Ga2In2Mg5 [Cmce, No. 64] / DFT (r2SCAN) / plasma frequency 5.07 eV / rms Fermi velocity 7.33 ×10⁵ m/s / resistivity times mean free path 15.2 ×10⁻¹⁶ Ω m² / lowest plasma frequency 3.97 eV / highest plasma frequency 5.64 eV / resistivity times mean free path along best axis 12.8 ×10⁻¹⁶ Ω m²
RuSrRa2O6 [Fm-3m, No. 225] / DFT (r2SCAN) / plasma frequency 0.74 eV / rms Fermi velocity 0.87 ×10⁵ m/s / resistivity times mean free path 91.3 ×10⁻¹⁶ Ω m²
Zr8C4N3 [C2/m] / DFT (r2SCAN) / plasma frequency 3.55 eV / rms Fermi velocity 5.17 ×10⁵ m/s / resistivity times mean free path 21.9 ×10⁻¹⁶ Ω m² / lowest plasma frequency 3.34 eV / highest plasma frequency 3.82 eV / resistivity times mean free path along best axis 19.5 ×10⁻¹⁶ Ω m²
Pt5ZrSi [P4/mmm, No. 123] / DFT (r2SCAN) / plasma frequency 3.12 eV / rms Fermi velocity 5.66 ×10⁵ m/s / resistivity times mean free path 36.0 ×10⁻¹⁶ Ω m² / lowest plasma frequency 3.05 eV / highest plasma frequency 3.25 eV / resistivity times mean free path along best axis 29.1 ×10⁻¹⁶ Ω m²
Au2Co4Si7 [C2/m, No. 12] / DFT (r2SCAN) / plasma frequency 3.85 eV / rms Fermi velocity 4.13 ×10⁵ m/s / resistivity times mean free path 15.0 ×10⁻¹⁶ Ω m² / lowest plasma frequency 2.41 eV / highest plasma frequency 5.20 eV / resistivity times mean free path along best axis 9.07 ×10⁻¹⁶ Ω m²
AlAgLa [C2/m, No. 12] / DFT (r2SCAN) / plasma frequency 3.27 eV / rms Fermi velocity 3.89 ×10⁵ m/s / resistivity times mean free path 19.3 ×10⁻¹⁶ Ω m² / lowest plasma frequency 2.56 eV / highest plasma frequency 3.70 eV / resistivity times mean free path along best axis 14.8 ×10⁻¹⁶ Ω m²
Sn3GaBa2 [Pmm2, No. 25] / DFT (r2SCAN) / plasma frequency 3.85 eV / rms Fermi velocity 5.85 ×10⁵ m/s / resistivity times mean free path 20.9 ×10⁻¹⁶ Ω m² / lowest plasma frequency 2.44 eV / highest plasma frequency 4.92 eV / resistivity times mean free path along best axis 13.8 ×10⁻¹⁶ Ω m²
AlMn3Hf2 [P6_3/mmc, No. 194] / DFT (r2SCAN) / plasma frequency 2.02 eV / rms Fermi velocity 2.11 ×10⁵ m/s / resistivity times mean free path 26.8 ×10⁻¹⁶ Ω m² / lowest plasma frequency 2.00 eV / highest plasma frequency 2.07 eV / resistivity times mean free path along best axis 24.1 ×10⁻¹⁶ Ω m²